Simulation summary

Crystal  Symmetry  System  observed  Method  Remark  Average electron effective mass [m_0]
CdZnSSe  P3m1  +1.2% uniaxial strain along [0001]  -  DFT (PBEsol)  -  0.09
Ga₂AlTl₃S₃Se₃  Cm  -  -  r2SCAN meta-GGA  -  0.13
NbTaAg₂O₆  R3  +1.2% biaxial strain in the (0001) plane  -  TPSS  -  0.67
Zr₂As₃PS₁₂  Pm  +2.25% shear strain between [001] and [010]  -  DFT-LDA  -  0.75
ditin trioxide (Sn₂O₃)  P2₁/c  on the lattice of Pb2O3  -  DFT (PBEsol)  -  1.00
PtMgSr₃O₆  R3̄c  -  -  revPBE  -  2.92
TiSr₂GeO₆  I4/m  on the lattice of Sr2TiPbO6  -  vdW-DF2  doubtful  0.43
ZrSSe  -  freestanding sheet, -1.5% biaxial strain in its plane  -  optB88-vdW  -  0.38
CdSiCS  P3m1  -0.5% uniaxial strain along [0001]  -  PW91  -  0.31
zinc-blende CdS  F-43m  -  CdS (wurtzite, P63mc): electron mass = 0.205 m_e (single crystal, exciton magneto-absorption)  DFT-LDA  -  0.12
Ge2Sc2S2Te3  Cm  at 1.5 GPa  -  WC  -  0.50
AlGa₂InO₆  Cm  +2% uniaxial strain along [001]  -  DFT-LDA  -  0.23
aluminum orthoniobate (AlNbO₄)  I4̄m2  -  -  revTPSS  doubtful  0.51
InGaO3  Cm  -1% uniaxial strain along [010]  -  DFT (PBE)  -  0.18
LaBiSc2O6  P-3m1  -  -  r2SCAN meta-GGA  -  0.54
thallium(I) hexafluoroarsenate (TlAsF₆)  R3̄  on the lattice of KAsF6  -  DFT-LDA  -  1.25